Computed values

* Si vacancy near the interface of SiO2 on 4H-SiC(11-20), 6.8 Å into the 4H-SiC from interface 2, at a site bonded to 4 C: hybrid DFT (HSE06) (remark: one site in one model; this method missed its lab check) fixed-geometry -2 → -3 level above the valence-band edge of 4H-SiC 3.10 eV, Franck-Condon relaxation energy in charge state -3 after the vertical transition from -2 0.36 eV, fixed-geometry -3 → -2 level above the valence-band edge of 4H-SiC 2.39 eV, Franck-Condon relaxation energy in charge state -2 after the vertical transition from -3 0.35 eV, offset ΔQ of the potential energy minima in the configuration coordinate diagram, -2/-3 0.9 amu^½ Å